Task: estimate the r2SCAN+rVV10 result for I4/mmm K2MgH4(001) on Fd-3m Si(110), fit 2.
Answer: work of separation 0.202 J/m^2, shortest nearest-neighbor distance across the interface 3.25 Å and interface dipole (ID) -1.20 eV

Q: What does r2SCAN+rVV10 give for Fm-3m Co2MnAl(100) on F-43m ZnTe(100) (remark: this method failed a lab check: work of separation)?
A: The work of separation is 1.95 J/m^2.

Task: estimate the r2SCAN+rVV10 result for orthorhombic ZrSi₂(010) on top of cubic Co(100).
Answer: work of separation 5.29 J/m^2, shortest nearest-neighbor distance across the interface 2.31 Å and contact potential difference V_CPD -0.00110 eV

Task: estimate the r2SCAN+rVV10 result for orthorhombic Ru₄Si₃(001) on top of cubic NbIr₃(100).
Answer: work of separation 4.99 J/m^2, shortest nearest-neighbor distance across the interface 2.26 Å and contact potential difference V_CPD -0.541 eV

Task: estimate the r2SCAN+rVV10 result for cubic BaMoO₃(111) on top of orthorhombic MgGeN₂(010) (remark: this method failed a lab check: work of separation).
Answer: work of separation 2.49 J/m^2

Task: estimate the r2SCAN+rVV10 result for cubic Co₂MnGe(100) on top of monoclinic Ca₃WO₆(001) (remark: this method failed a lab check: work of separation).
Answer: work of separation 1.57 J/m^2

Q: What does r2SCAN+rVV10 give for Pnma BaBr2(100) on Ia-3 Lu2O3(110)?
A: The work of separation is 0.701 J/m^2, the shortest nearest-neighbor distance across the interface is 2.39 Å and the interface dipole (ID) is 1.06 eV.

Task: estimate the r2SCAN+rVV10 result for SiC(110) (F4̄3m) on top of cubic CrN(100).
Answer: work of separation 3.23 J/m^2, shortest nearest-neighbor distance across the interface 1.86 Å and interface dipole (ID) 1.90 eV

Q: What does r2SCAN+rVV10 give for hexagonal Ru(101̄1) on top of tetragonal TiAl₃(112)?
A: The work of separation is 5.46 J/m^2, the shortest nearest-neighbor distance across the interface is 2.49 Å and the contact potential difference V_CPD is 0.805 eV.

Q: What does r2SCAN+rVV10 give for C2/m CoGe(001) on Fm-3m Cu(100), fit 4?
A: The work of separation is 2.89 J/m^2, the shortest nearest-neighbor distance across the interface is 2.30 Å and the contact potential difference V_CPD is -0.370 eV.

Q: What does r2SCAN+rVV10 give for Fm-3m RbCl(100) on P21/c La2SiO5(010)?
A: The work of separation is 0.720 J/m^2, the shortest nearest-neighbor distance across the interface is 2.67 Å and the interface dipole (ID) is -1.15 eV.

Task: estimate the r2SCAN+rVV10 result for cubic Sc₃InN(100) on top of cubic Mo(100).
Answer: work of separation 4.99 J/m^2, shortest nearest-neighbor distance across the interface 2.16 Å and contact potential difference V_CPD -0.659 eV